r2SCAN+rVV10 run on rhombohedral Si₃H (R3̄m) finished: E_above_hull = 37 meV per atom, cohesive energy Ec = 4.16 eV atom⁻¹, density ρ = 1.98 g cm⁻³